Calculated properties

compound & symmetry & experiment & functional & theoretical band gap [eV] \\
\hline
CdP₄Si₂Zn & I4̄, No. 82 & - & DFT-HSE06 & 2.12 \\
magnesium dimolybdate & P2₁/c, No. 14 & - & DFT-HSE06 & 5.31 \\
CuHf₂IrSn₂ & P4̄m2, No. 115 & - & DFT-HSE06 & 0.32 \\
yttrium oxide iodide & Pnma, No. 62 & - & DFT-HSE06 & 4.34 \\
AsIn₁₄La & P4/mmm, No. 123 & - & r2SCAN+rVV10 & 0.00 \\
Ge₄O₁₈Si₅ & C2, No. 5 & - & DD-r2SCANH with spin-orbit coupling & 8.36 \\
monoclinic MnS₄Sb₂ & - & MnS4Sb2 (phase not stated): band gap = 1.0 eV (600 to 750 K, thermal gap, electrical conductivity) & r2SCAN+rVV10 & 1.16 \\
Cs₆Te & Fd3̄m, No. 227 & - & DFT-r2SCAN & 0.08 \\
Be₂GeO₄ & Pnma, No. 62 & - & DFT-r2SCAN & 4.89 \\
Cr8AlSi3B8 & Immm & - & DFT-PBEsol & 0.00 \\
Be₃O₆Te & R3̄, No. 148 & - & DFT-HSE06 & 3.77 \\
NaNbSiO5 & Pna21 & - & DFT-HSE06 & 5.14 \\
Se₆Si₂SnZr & P312, No. 149 & - & DFT-HSE06 & 1.46 \\
Lu₄N₃Ni & P4mm, No. 99 & - & DFT (LDA) & 0.00 \\
pyrochlore O₇Sn₂Ta₂ & - & - & DFT-r2SCAN & 1.65 \\
B₃Ir₂ & P6₃/mmc, No. 194 & - & DFT-r2SCAN & 0.00 \\